Computed values

When Ti$_{3}$SiO [No. 221] is calculated with AM05, the N(E) within ~0.2 eV of E$_{F}$ is 1.502 states/eV per atom. When In$_{2}$Al$_{3}$NSb$_{4}$ [No. 160] is calculated with SOGGA, the N(E) within ~0.2 eV of E$_{F}$ is 0.209 states/eV per atom.